First-principles data

Ta$_{4}$C$_{3}$ (space group R3m, #160), neutral Ta vacancy (VTa) (site 1 of 4), simulation box of 28 atoms / DFT (PBE) / density of electronic states g(E) within roughly 0.4 eV on either side of the Fermi level: 0.362 states/eV per atom
platinum (Pt) (space group Fm-3m, #225), substitutional Ni dopant (NiPt), dopant: Ni, 12.5% / LAK / density of electronic states g(E) within roughly 0.4 eV on either side of the Fermi level: 1.069 states/eV per atom / spin polarization P close to the Fermi level: -42.65 % / largest on-site spin moment: 1.186 μB
ZrMoN2 (space group P-6m2) / DFT (PBE) / density of electronic states g(E) within roughly 0.4 eV on either side of the Fermi level: 0.284 states/eV per atom
Mo$_{2}$CuAl$_{5}$ (space group P4/mmm, #123) / DFT-LDA / density of electronic states g(E) within roughly 0.4 eV on either side of the Fermi level: 0.190 states/eV per atom
BaNiS$_{2}$ (space group P4/nmm, #129) / DFT (PBEsol) / density of electronic states g(E) within roughly 0.4 eV on either side of the Fermi level: 0.550 states/eV per atom
ThAlPt$_{2}$ (space group Cmcm, #63) / DFT (PBEsol) / density of electronic states g(E) within roughly 0.4 eV on either side of the Fermi level: 0.599 states/eV per atom / max. Γ phonon freq. (computed cell): 307.3 1/cm
La$_{3}$Pd$_{3}$As$_{4}$ (space group I-43d, #220) / DFT (PBEsol) / density of electronic states g(E) within roughly 0.4 eV on either side of the Fermi level: 0.773 states/eV per atom
Ta$_{2}$W$_{2}$CN$_{3}$ (space group P3m1, #156), Se-for-N substitution (SeN) (next to 6 W), on 1 of 12 sublattice sites / DFT (PBEsol) / density of electronic states g(E) within roughly 0.4 eV on either side of the Fermi level: 0.278 states/eV per atom
Mo$_{6}$SnS$_{8}$ Chevrel phase / PW91 (remark: doubtful) / density of electronic states g(E) within roughly 0.4 eV on either side of the Fermi level: 0.472 states/eV per atom
Hf$_{2}$CSi (space group Pmn2$_{1}$, #31) / rev-vdW-DF2 / density of electronic states g(E) within roughly 0.4 eV on either side of the Fermi level: 0.435 states/eV per atom
orthorhombic palladium monogermanide(010) surface, 3.6 Å thick film / optB88-vdW / density of electronic states g(E) within roughly 0.4 eV on either side of the Fermi level: 0.539 states/eV per atom
MoP (space group P3m1), under +2.4% of biaxial strain in the (0001) plane / DFT (PBEsol) / density of electronic states g(E) within roughly 0.4 eV on either side of the Fermi level: 0.434 states/eV per atom
TiMoAl$_{10}$ (space group P312, #149), neutral Al vacancy (VAl) (site 3 of 5), simulation box of 36 atoms / DFT-LDA (remark: doubtful) / density of electronic states g(E) within roughly 0.4 eV on either side of the Fermi level: 0.592 states/eV per atom
HfWC (space group P3m1, #156), neutral C vacancy (VC), simulation box of 27 atoms / LAK / density of electronic states g(E) within roughly 0.4 eV on either side of the Fermi level: 0.362 states/eV per atom
Ag$_{11}$CuSn$_{4}$ (space group Fmm2, #42), As-for-Sn substitution (AsSn) (site 1 of 2), on 1 of 8 sublattice sites / r2SCAN meta-GGA / density of electronic states g(E) within roughly 0.4 eV on either side of the Fermi level: 0.255 states/eV per atom
PtNiSi$_{2}$ (space group P4mm, #99) / optB88-vdW / density of electronic states g(E) within roughly 0.4 eV on either side of the Fermi level: 0.275 states/eV per atom
LaNiBN (space group P4/nmm, #129), Zn-for-Ni substitution (ZnNi), on 1 of 8 sublattice sites / DFT (PBE) / density of electronic states g(E) within roughly 0.4 eV on either side of the Fermi level: 0.453 states/eV per atom
NbSi$_{3}$C$_{4}$ (space group P3m1, #156), Ga-for-Nb substitution (GaNb), on 1 of 4 sublattice sites / r2SCAN meta-GGA / density of electronic states g(E) within roughly 0.4 eV on either side of the Fermi level: 0.132 states/eV per atom
Pt$_{8}$Si$_{3}$Ge (space group P4/mmm, #123) / r2SCAN+D3(BJ)-ATM / density of electronic states g(E) within roughly 0.4 eV on either side of the Fermi level: 0.251 states/eV per atom / energy of mixing ΔE$_{mix}$ (reference states: Pt$_{2}$Si and Pt$_{2}$Ge, both in space group I4/mmm): 3.340 meV/atom
InAlPSb (space group R3m, #160) / DFT (PBEsol) / density of electronic states g(E) within roughly 0.4 eV on either side of the Fermi level: 0.114 states/eV per atom
PdFe (space group R-3m, #166) / SCAN / density of electronic states g(E) within roughly 0.4 eV on either side of the Fermi level: 0.823 states/eV per atom / spin polarization P close to the Fermi level: -67.65 % / largest on-site spin moment: 3.131 μB [observed: PdFe (CuAu (L1_0) type, ordered, P4/mmm): ordered moment = 2.9 μB (for Fe, extrapolated to 0 K, neutron diffraction and magnetization)]
ZrNbCN (space group R3m, #160) / r2SCAN meta-GGA / density of electronic states g(E) within roughly 0.4 eV on either side of the Fermi level: 0.314 states/eV per atom
Li$_{2}$AgSn (space group Fm-3m, #225), neutral antisite Ag on the Sn sublattice (AgSn), simulation box of 32 atoms / LAK / density of electronic states g(E) within roughly 0.4 eV on either side of the Fermi level: 0.276 states/eV per atom
Ta$_{2}$TiC$_{3}$ (space group P-3m1, #164), Ge-for-C substitution (GeC) (next to 6 Ta), on 1 of 12 sublattice sites / DFT (PBEsol) / density of electronic states g(E) within roughly 0.4 eV on either side of the Fermi level: 0.308 states/eV per atom